DFT results

compound & system & theory & remark & electron affinity [eV] \\
\hline
WSe$_{2}$ & sheet, two monolayers stacked with a 180° twist, selenium above tungsten & PW91 & - & 3.64 \\
WSSe & sheet, two monolayers stacked with a 180° twist, selenium above tungsten & PBE+D3(BJ) & doubtful & 4.67 \\
CoCl2 & sheet, two layers, parallel, Cl over a deeper Cl & rev-vdW-DF2 & - & 6.28 \\
SnS$_{2}$ & sheet & PBE+D3(BJ) & - & 5.17 \\
Ge2SbBiSe5 & sheet & r2SCAN+rVV10 & doubtful & 4.63 \\
AsSbSe$_{2}$Te & sheet, two monolayers stacked with a 180° twist, selenium above arsenic & PBE+D3(BJ) & doubtful & 4.79 \\
Tl$_{2}$O & sheet & PBE+D3(BJ) & - & 3.79 \\
Bi$_{2}$SSe$_{2}$ & sheet, two monolayers stacked with a 180° twist, selenium above bismuth & HSE06+D3(BJ) & - & 4.94 \\